Calculated properties

At the SevenNet-l3i5 (machine-learned potential) level, InScAl₂O₆ in R3 shows an elastic stiffness coefficient c44 of 87.18 GPa, a maximum phonon frequency at Γ (simulation cell) of 671.1 cm^-1, a mixing enthalpy with respect to R3 InSc₃O₆ and R3 InAl₃O₆ of 9.344 meV/atom, a ν (Hill average) of 0.275, a polycrystalline longitudinal elastic wave velocity v_l of 7.708 km s⁻¹ and a S-wave velocity of the polycrystalline material of 4.294 km s⁻¹.

According to r2SCAN, Li2AuGa in F-43m has an average DOS within approximately ±0.4 eV of the Fermi level of 0.291 states/eV per atom.

At the SevenNet-l3i5 (machine-learned potential) level, a W₂MoN₃(11-20) slab in P-6m2 (7.1 Å thick film) shows a surface formation energy of 1.72 J/m².

At the LDA level, the (010) surface of LiSrSb in Pnma (7.1 Å film) shows an E_vac − E_VBM of 3.52 eV.

At the GFN1-xTB (tight binding) level, SnSi₆Ge₇ in C2 shows a Hill-averaged shear modulus G_H of 37.12 GPa and an isotropic Young's modulus in the Voigt–Reuss–Hill (VRH) scheme of 95.78 GPa.

According to r2SCAN, MnPd2Li in Fm-3m has a magnetic moment per atom of 1.15 Bohr magnetons per atom.

According to LAK, a N_O center (6-fold site) in A-type yttria (11.1% N-doped) has a theoretical widest gap in the density of states around E_F of 2.339 eV and a theoretical HOMO-LUMO gap of 1.047 eV. In experiments on undoped Y2O3 (Ia-3), the band gap is 5.6 eV (approximate value).

According to PBEsol, the (11-20) surface of Hg2PBr in R3m (6.4 Å film) has a mean nearest-neighbor separation of 2.462 Å, a z_max − z_min of the slab's atomic positions of 4.895 Å and a shortest nearest-neighbor distance of 2.383 Å.

At the PBE+D3(BJ) level, an In_Ti center in TiMoS₄ in P-6m2 (site fraction 1/4) shows an average DOS within approximately ±0.4 eV of the Fermi level of 0.260 states/eV per atom.

At the PBE level, Hf substituting for Y in YAlO3 in Imma (1 in 8) (remark: doubtful) shows a substitution energy E_sub of 3.30 eV.

According to LDA, a monoclinic indium germanate(110) slab (15.9 Å thick film) (remark: doubtful: it includes the strain energy of another functional's geometry) has a surface formation energy of 1.26 J/m².

According to PBE, an Ag_Au center in AuGaAl in I-4m2 (25% Ag doping, +4.5% biaxial strain in the (001) plane) has an average DOS within approximately ±0.4 eV of the Fermi level of 0.317 states/eV per atom.